First-principles data

Formula & Case & Method & Remark & Result \\
\hline
AlCl3 adsorbed on amorphous HfO2 with 6.7 F per nm² & coverage 0.84 per nm², intact & rev-vdW-DF2//r2SCAN+rVV10 & not checked against measurements; one small patch, and a learned potential made the glass; the surface is metastable, as it has a lower form & adsorption energy (against half a free Al2Cl6 molecule) -1.32 eV \\
one CO molecule on a defect-free, unsupported hexagonal SiO₂ bilayer membrane & - & HSE06-D3(BJ) on r2SCAN+rVV10 geometries & r2SCAN+rVV10 missed its lab check on the few such cases measured & adsorption energy (in its physisorption well, negative if bound) -0.136 eV; energy relative to the free gas (in its well within the opening) 0.116 eV \\